When La5TiAl2C2 in I4/mmm is calculated with DFT (PBEsol), the volume is 24.6 Å³ per atom.
We ran r2SCAN+rVV10 on HgZn4S4Te in R3m and found that its energy of formation is -0.71 eV per atom.
We ran r2SCAN+SOC on Cs2ZnGeTe4 in I-42m and found that its hole mass (harmonic mean over directions) is 0.480 m_e.
We ran DFT-LDA on LiYF4 in P4/mmm and found that its energy of formation is -3.93 eV per atom.